DFT results

We ran r²SCAN ΔSCF on r²SCAN+rVV10 geometries on a C atom (bonded to H and 2 N) of intact adsorbed imidazole on hydroxylated m-ZrO$_{2}$($\bar{1}$11) at a bridging OH coverage of 4.5 nm⁻² (adsorbed at a surface density of 0.75 × 10¹⁴ per cm²) (remark: its lab check passed, but had no case like this) and found that its C 1s binding energy (referenced to the vacuum level of the adsorbate-free surface, calibrated to one measured line) is 291.54 eV. We ran r²SCAN on the Zr-S pair (Zr on Cu's site and S on Cu's site) in Cu [Fm-3m] (108-site supercell) and found that its Zr–S separation in the most stable configuration found is 2.56 angstrom. When the reaction Al(CH3)3* → Al(CH3)2* + CH3* on Al/Rh-terminated RhAl(110) precovered with 3.0 CH2CHCH2 per nm² (1.01 nm² cell) is calculated with optB88-vdW//rev-vdW-DF2 (remark: the same calculation in rev-vdW-DF2 missed its lab check on clean surfaces' barriers; the barrier may be too high, as the path starts above the reactants' lowest state; the saddle has no imaginary mode on a rigid slab; the layer rearranges into a higher form than its reference, and a lower one may exist; the clean surface's value is doubtful), the difference in gas-referenced transition-state energy between the covered and clean surfaces (covered − clean) is 0.95 eV. We ran r²SCAN on cleavage on the (111) plane of PbS [Fm-3m] (cut between atomic planes 1.73 Å apart, with Pb outermost on one side and S on the other) (remark: not checked against measurements; may depend on the slab's thickness) and found that its relaxed cleavage energy (sum over both faces, 1×1 cell) is 2.09 J/m², its ideal work of separation W$_{sep}$ to create two unrelaxed surfaces is 3.04 J/m² and its unrelaxed work of separation per bond broken is 0.98 eV. We ran DD-PBE0 on HSE06 geometries on substitutional Au in Ge (at the measured lattice, charge -2, spin 1/2, about Cs symmetry, nucleus: Ge with 3 Ge at 2.41 to 2.46 Å and 1 Au at 2.42 Å, 3.89 Å from the atom with the most spin, mean of 2 alike) (remark: sensitive to the k-mesh; the isotropic part lacks core polarization) and found that its ⁷³Ge Fermi contact hyperfine interaction is -13.8 MHz and its ⁷³Ge axial hyperfine parameter b (defined by A∥ = a + 2b) is -2.09 MHz. We ran r²SCAN on F-decorated Σ3 (112)[1$\bar{1}$0] coherent twin boundary of bcc W (with 1.36 solute atoms per square nanometre) (remark: this method missed its lab check) and found that its solute segregation energy from its most stable site in bulk W to the most favourable segregation site (negative for exothermic segregation) is -1.15 eV. We ran r²SCAN+rVV10 on single Ca atom on suspended 1H-MoS$_{2}$ monolayer with a 21.8° 5-7 tilt grain boundary having Mo-Mo bonds (remark: this method missed its lab check) and found that its E$_{b}$ at the lowest-energy site, relative to the free atom (positive = bound) is 4.96 eV, its adsorption energy at the most stable site relative to bulk Ca, negative if more stable than the bulk is -2.73 eV and its relative energy of the deepest site (zero: adatom on pristine sheet) is -3.20 eV. We ran r²SCAN on diffusion of the pair of substitutional Sn and a vacancy on Si sites along the (113) twin boundary in C54 TiSi2 (axis convention a < b < c (shortest to longest)) (remark: not checked against measurements) and found that its energy of the defect at the boundary minus that of the same defect in bulk TiSi$_{2}$ is -2.71 eV.